Computed values

1. rhombohedral BiSbSe4Sn [R3m], neutral Sn on the Se site (next to 3 Bi and 3 Sb), 28-atom supercell, elemental reference states: SevenNet-l3i5 (machine-learned potential) (remark: doubtful: it includes the strain energy of another functional's geometry) E_form 1.75 eV
2. tetragonal AgLaSb2 [P4/nmm], neutral vacant Ag site, 32-atom supercell, elemental reference states: DFT-PBEsol E_form 0.94 eV
3. cubic C4Si3Sn [P-43m], neutral native Sn interstitial, 32-atom supercell, elemental reference states: DFT-PBE E_form 9.39 eV
4. hexagonal Ga2InN3 [P63mc], neutral vacant N site (next to 1 Ga and 3 In), 36-atom supercell, elemental reference states: DFT-PBE (remark: doubtful: it includes the strain energy of another functional's geometry) E_form 1.10 eV
5. rhombohedral AlCdO4Sc [R3m], neutral Cd on the Sc site, 28-atom supercell, elemental reference states: DFT-PBE (remark: doubtful: it includes the strain energy of another functional's geometry) E_form 8.10 eV
6. Ga3Al2As2Sb3 [Cm], neutral Ga vacancy (next to 1 As and 3 Sb), 30-atom cell, from the pure elements: PET-OMat-S (machine-learned potential) E_form 2.00 eV
7. GeSiS4 [I-4], neutral Si-on-S antisite, 30-atom cell, from the pure elements: PBE+D3(BJ) (remark: doubtful: it includes the strain energy of another functional's geometry) E_form 2.95 eV
8. rhombohedral BiGeSbTe4 [R3m], neutral vacant Sb site, 28-atom supercell, elemental reference states: DFT (LDA) (remark: doubtful: it includes the strain energy of another functional's geometry) E_form 1.63 eV
9. rhombohedral Al3O6Ti [R3], neutral vacant Ti site, 40-atom supercell, elemental reference states: r2SCAN+D3(BJ) (remark: doubtful: it includes the strain energy of another functional's geometry) E_form 1.71 eV
10. trigonal C2GeSi2Sn [P3m1], neutral vacant C site (next to 1 Si), 24-atom supercell, elemental reference states: DFT-PBEsol E_form 0.67 eV
11. monoclinic AuPdSn8 [C2], neutral vacant Sn site (site 1 of 2), 30-atom supercell, elemental reference states: DFT-r2SCAN (remark: doubtful: it includes the strain energy of another functional's geometry) E_form 0.60 eV
12. triclinic SSb2Te2 [P1], neutral Sb on the S site (site 1 of 3), 30-atom supercell, elemental reference states: r2SCAN+D3(BJ) (remark: doubtful: it includes the strain energy of another functional's geometry) E_form 0.63 eV
13. Co4GeSi3 [R3], neutral Co vacancy (next to 6 Co, 1 Ge and 6 Si), 32-atom cell, from the pure elements: optB86b-vdW (remark: doubtful: it includes the strain energy of another functional's geometry) E_form 1.41 eV
14. orthorhombic KNbO3 [Amm2], neutral Li interstitial, 30-atom supercell, elemental reference states: SevenNet-l3i5 (machine-learned potential) E_form -0.57 eV
15. GaAl5N6 [P31m], neutral N vacancy (site 3 of 3), 36-atom cell, from the pure elements: DFT (LDA) (remark: doubtful: it includes the strain energy of another functional's geometry) E_form 6.06 eV
16. orthorhombic BaO8PbS2 [Pmc21], neutral vacant O site (site 6 of 6), 24-atom supercell, elemental reference states: SCAN (remark: doubtful: it includes the strain energy of another functional's geometry) E_form 2.99 eV
17. YScSi2O7 [C2], neutral O vacancy (site 2 of 4), 33-atom cell, from the pure elements: DFT-PBEsol E_form 6.04 eV
18. trigonal Hg3Se5TeZn3 [P3m1], neutral vacant Hg site (next to 1 Se and 3 Te), 36-atom supercell, elemental reference states: DFT-PBE (remark: doubtful: it includes the strain energy of another functional's geometry) E_form 0.11 eV
19. orthorhombic B4MoV [Pmmm], neutral vanadium on the Mo site, 24-atom supercell, elemental reference states: PW91 (remark: doubtful: it includes the strain energy of another functional's geometry) E_form -1.54 eV
20. orthorhombic Hf3P8Si3 [Imm2], neutral vacant P site (site 2 of 4), 28-atom supercell, elemental reference states: DFT-r2SCAN (remark: doubtful: it includes the strain energy of another functional's geometry) E_form 2.02 eV
21. monoclinic CN4Ti5 [C2/m], neutral vacant Ti site (next to 2 C and 4 N), 30-atom supercell, elemental reference states: DFT-PBEsol E_form 4.87 eV
22. tetragonal Al4Ba [I4/mmm], neutral vacant Al site (5-fold site), +1.5% biaxial (001) strain, 25-atom supercell, Al-rich conditions: DFT-PBEsol (remark: doubtful: it includes the strain energy of another functional's geometry) E_form 1.25 eV
23. EuB6 [Pm-3m], neutral B vacancy, 28-atom cell, Eu-rich: SevenNet-l3i5 (machine-learned potential) E_form 1.80 eV
24. Mo4Se7Te [Pm], neutral Mo vacancy (site 2 of 4), 24-atom cell, from the pure elements: PET-OMAD-S (machine-learned potential) (remark: doubtful: it includes the strain energy of another functional's geometry) E_form 4.32 eV